We ran a mean-field microkinetic model on optB88-vdW//rev-vdW-DF2 (worse than guessing on published processes) on thermal, non-plasma ALD of nickel films on Ni(111) from Ni(dmap)2 and (CH3)2NNH2 in sequence (doses: 10 Pa for 2 s then 100 Pa for 10 s, with 5 s purges, dmap: 1-dimethylamino-2-propoxide) (remark: this model missed its lab check; the model has no sink for the precursor's carbon, so any that stays limits growth; no growth of Ni, with solid C favoured; that may be false, as this functional puts deposition too far uphill) and found that its net growth per cycle (GPC) of Ni at 100 °C is 0.00 atoms/nm².